Q: What does HSE06 give for a Bi–C defect pair (Bi_{Si}–C_{Si}) in Si (silicon) (charge 0, spin 1/2, about C3v symmetry, nucleus: Si with 4 Si at 2.35 to 2.36 Å, 9.35 Å from the atom with the most spin, mean of 3 alike) (remark: rough, as it's sensitive to the k-mesh; the isotropic part lacks core polarization)?
A: The isotropic ²⁹Si hyperfine coupling a is -11.2 MHz and the axial ²⁹Si hyperfine coupling b (A∥ = a + 2b) is -0.13 MHz.

Q: What does HSE06 give for a Pd-for-Si substitution (Pd_{Si}) in 4H-silicon carbide (No. 186) (4H polytype, charge -2, spin 1, on the hexagonal site of Si, about C3v symmetry, nucleus: Si with 4 C at 1.80 to 1.90 Å, 3.08 Å from the atom with the most spin, mean of 3 alike) (remark: the ground state is unsure; the isotropic part lacks core polarization)?
A: The isotropic ²⁹Si hyperfine coupling a is -8.29 MHz and the axial ²⁹Si hyperfine coupling b (A∥ = a + 2b) is -0.55 MHz.